DFT results

Pb2SnS2Te (P-3m1), P = 4 GPa; r2SCAN; mean atomic volume: 27 Å³ per atom
Zn2CdS2Se (Cmc2_1); AM05; ΔHf: -0.7 eV per atom
ordered Sc0.5In0.25Al0.25N (R-3m); PBEsol on HSE06 bands + spin-orbit coupling; directionally averaged electron mobility at 300 K: 232.9 cm2/V·s; 300 K electron mobility parallel to the basal plane: 238.1 cm2/V·s; μe along c at 300 K: 222.7 cm2/V·s; hole mobility at 300 K averaged over x, y and z: 133.6 cm2/V·s; μh,ab (300 K): 72.30 cm2/V·s; hole mobility along the c axis at 300 K: 256.3 cm2/V·s
SrCoAl6 (P4/mmm); PET-OMat-S (machine-learned potential); arithmetic mean of the Voigt and Reuss shear moduli: 44.89 GPa; Hill-averaged Young's modulus: 110.1 GPa; single-crystal elastic constant C11: 120.9 GPa; single-crystal elastic constant C12: 34.37 GPa; single-crystal elastic constant C13: 44.61 GPa; single-crystal elastic constant C33: 113.6 GPa
GaAl2P3 (I-4m2); PBEsol (remark: without LO-TO splitting); highest phonon wavenumber at q = 0 (without LO–TO splitting): 448 cm^-1
ordered Sc0.25Al0.75N (Amm2), uniaxially strained by -1.6% along [010]; HSE06+BSE; refractive index n at 589 nm with electron-hole interaction: 2.392
CoNi5 (Cmmm), at the lattice parameters of CoCu5; PBEsol+DMFT; calculated band-gap energy: 0.0 eV
Be3MgS3Se (P3m1); BLYP+U; electron effective mass m*: 0.54 mₑ
HfReSe2Te2 (P-6m2); r2SCAN+rVV10; calculated band-gap energy: 0.0 eV
LuAgS2 (C2); mBJ; electron effective mass m*: 0.54 mₑ
Ga2BSb3 (P3m1); revTPSS; calculated band-gap energy: 0.0 eV
RuWN (Imma); r2SCAN; mean atomic volume: 12 Å³ per atom